{"formula": "β-Mn-type Al2CMo3", "case": "In_{Al} center, on 1 of 8 sublattice sites", "xc": "OFR2", "DOS within ~0.4 eV of EF [states/eV per atom]": 0.656}
{"formula": "In3Se2", "sg": "Fdd2, orthorhombic", "xc": "DFT-r2SCAN", "DOS within ~0.2 eV of EF [states/eV per atom]": 0.172}
{"formula": "μ-Nb6Ni7", "case": "(10-11) facet, thickness t = 8.2 Å", "xc": "DFT-PBEsol", "calculated band gap Eg [eV]": 0.00}
{"formula": "IrNb", "sg": "P2_1/m, monoclinic", "case": "(001) facet, thickness t = 9.8 Å", "xc": "DFT-PBEsol", "mean nearest-neighbour distance [angstrom]": 2.685, "vertical distance between the film's topmost and bottommost nuclei [angstrom]": 7.637, "minimum interatomic distance [angstrom]": 2.671}
{"formula": "PdZn2Zr3", "sg": "P4/mmm, tetragonal", "case": "(110) facet, thickness t = 9.4 Å", "xc": "HISS", "calculated band gap Eg [eV]": 0.00}
{"formula": "ordered Sn0.2Ge0.8S0.4Se0.6", "sg": "R3m, rhombohedral", "case": "(11-20) facet, thickness t = 3.9 Å", "xc": "DFT (LDA)", "calculated band gap Eg [eV]": 0.97}
{"formula": "CoNi4Rh4", "sg": "I4/mmm, tetragonal", "case": "(100) facet, thickness t = 7.6 Å", "xc": "PBEsol+DMFT", "largest paramagnetic-state d-shell local moment at long times [Bohr magnetons]": 1.057, "largest instantaneous d-shell magnetic moment [Bohr magnetons]": 1.724, "mass enhancement factor": 2.031}
{"formula": "NiSe", "sg": "P-3m1, trigonal", "case": "nanosheet, thickness of 2 layers", "xc": "DFT-r2SCAN", "work function φ [eV]": 4.84}
{"formula": "Mn2SiW", "sg": "Fm-3m, cubic", "case": "Mo_{W} center, on 1 of 8 sublattice sites", "xc": "PET-OMAD-S (machine-learned potential)", "substitution energy E_sub [eV]": 0.03}
{"formula": "ordered In0.75Ga0.25As", "sg": "Pm-3m, cubic", "xc": "MACE-MPA-0 (machine-learned potential)", "remark": "doubtful: the cell and its end members may not have kept one structure", "alloy formation enthalpy from the Fm-3m parent compounds InAs and GaAs [meV atom⁻¹]": 32.12}
{"formula": "Co2IrPt", "sg": "P4/nmm, tetragonal", "case": "(100) facet, thickness t = 3.7 Å", "xc": "DFT-r2SCAN", "DOS within ~0.2 eV of EF [states/eV per atom]": 0.820, "spin polarization near the Fermi level [%]": -36.02, "maximum local spin moment [Bohr magnetons]": 2.179}
{"formula": "CGaNbTi", "sg": "P6_3mc, hexagonal", "xc": "SevenNet-0 (machine-learned potential)", "G_VRH [GPa]": 58.54, "Young's modulus (Voigt–Reuss–Hill average) [GPa]": 154.6, "stiffness matrix element C11 [GPa]": 220.8, "stiffness matrix element C12 [GPa]": 103.1, "stiffness matrix element C13 [GPa]": 108.0, "stiffness matrix element C33 [GPa]": 214.8}
{"formula": "Al4CoRu3", "case": "(100) slab, thickness ≈ 8 Å, indexed as {110} in the underlying cubic cell, Cu substituted for the outermost Al", "xc": "DFT-PBEsol", "DOS within ~0.2 eV of EF [states/eV per atom]": 1.162, "spin polarization near the Fermi level [%]": -8.36, "maximum local spin moment [Bohr magnetons]": 1.613}
{"formula": "α-MoO3", "sg": "Pnma, orthorhombic", "case": "Mn_{Mo} center, 25% Mn-doped", "xc": "r2SCAN+rVV10", "calculated occupied-unoccupied gap [eV]": 0.142}
{"formula": "ordered Sc2Te0.25S0.75", "sg": "I4mm, tetragonal", "xc": "PET-MAD-S 1.6 (machine-learned potential)", "incompressibility [GPa]": 62}
{"formula": "Ga4ScTi2", "sg": "I4/mmm, tetragonal", "case": "Ga_{Sc}^{0} center, 28 atoms per supercell", "xc": "DFT (LDA)", "DOS within ~0.4 eV of EF [states/eV per atom]": 0.782}
{"formula": "FeNb8", "sg": "Fmmm, orthorhombic", "case": "(001) facet, thickness t = 13.6 Å", "xc": "DFT-HSE06", "work function φ [eV]": 4.74}
{"formula": "BrCoTe", "sg": "Pmmn, orthorhombic", "case": "nanosheet, thickness of 2 layers", "xc": "rVV10", "work function φ [eV]": 5.82}
{"formula": "Se8Sn2Zr3", "sg": "C2/m, monoclinic", "case": "(110) facet, thickness t = 6.7 Å", "xc": "HISS", "calculated smallest valence-to-conduction band gap at the same k-point [eV]": 1.695}
{"formula": "chalcopyrite BCuSe2", "sg": "I-42d, tetragonal", "case": "W_{Cu} center, on 1 of 8 sublattice sites", "xc": "DFT-HSE06", "calculated widest gap in the density of states around EF [eV]": 0.513, "calculated occupied-unoccupied gap [eV]": 0.000, "total spin moment per cell [Bohr magnetons]": 1, "maximum local spin moment [Bohr magnetons]": 0.539}
{"formula": "InZr5", "sg": "Cmmm, orthorhombic", "xc": "DFT-PBEsol", "DOS within ~0.2 eV of EF [states/eV per atom]": 1.131, "G_VRH [GPa]": 35.08, "Young's modulus (Voigt–Reuss–Hill average) [GPa]": 94.39, "Poisson's ratio from the Hill-averaged bulk and shear moduli": 0.345, "polycrystalline longitudinal sound velocity [km/s]": 4.532, "transverse sound velocity vt of the polycrystalline aggregate [km/s]": 2.203}
{"formula": "Hf3InTi2", "case": "(010) slab, ~13 Å thick ({110} of the parent tetragonal lattice), outermost Ti replaced by Zr", "xc": "DFT-PBEsol", "calculated band gap Eg [eV]": 0.00}
{"formula": "Fe9La2Y", "sg": "R-3m, rhombohedral", "case": "V_{Fe}^{0} center (site 2 of 3), 36 atoms per supercell", "xc": "DFT-r2SCAN", "mean outward NN displacement Δr around the defect [angstrom]": -0.075, "greatest distance moved by any host atom [angstrom]": 0.173}
{"formula": "AgF4Pd", "sg": "P2_1/c, monoclinic", "case": "(001) facet, thickness t = 11.2 Å", "xc": "DFT-HSE06", "calculated band gap Eg [eV]": 0.70}
{"formula": "Au5Ba", "sg": "P6/mmm, hexagonal", "case": "(10-10) facet, thickness t = 4.0 Å", "xc": "HISS", "work function φ [eV]": 4.68}
{"formula": "S2SnSr", "sg": "P2_1/m, monoclinic", "case": "(100) facet, thickness t = 8.4 Å", "xc": "HISS", "calculated band gap Eg [eV]": 2.09}
{"formula": "AsMg2Ni3", "sg": "P6_3/mmc, hexagonal", "case": "(10-10) facet, thickness t = 12.9 Å", "xc": "DFT-r2SCAN", "mean nearest-neighbour distance [angstrom]": 2.462, "vertical distance between the film's topmost and bottommost nuclei [angstrom]": 11.59, "minimum interatomic distance [angstrom]": 2.256}
{"formula": "Pd7V5", "sg": "C2/m, monoclinic", "case": "(100) facet, thickness t = 8.1 Å", "xc": "DFT (LDA)", "DOS within ~0.2 eV of EF [states/eV per atom]": 1.299}
{"formula": "AlPd2", "sg": "Pnma, orthorhombic", "case": "Mn_{Al} center, on 1 of 8 sublattice sites", "xc": "DFT-r2SCAN", "remark": "doubtful: it includes the strain energy of another functional's geometry", "substitution energy E_sub [eV]": 1.33}
{"formula": "CuNb2Ni9", "sg": "P4/mmm, tetragonal", "case": "Co_{Cu} center, on 1 of 4 sublattice sites", "xc": "DFT-r2SCAN", "unit-cell edge length a [angstrom]": 3.610, "unit cell dimension c [angstrom]": 10.68, "average distance from the impurity site to the 12 nearest atoms [angstrom]": 2.504, "atomic volume change ΔΩ/Ω0 [%]": 0.056}
{"formula": "ZrTaC", "case": "(110) film, about 9 Å thick (on the ordered crystal's own axes), with Ge for the outermost C", "xc": "DFT-PBEsol", "work function φ [eV]": 3.91}
{"formula": "TlCoCl3", "sg": "P63/mmc", "case": "neutral Co vacancy, 30-atom cell, from the pure elements", "xc": "DFT-PBEsol", "remark": "doubtful", "formation energy [eV]": -0.13}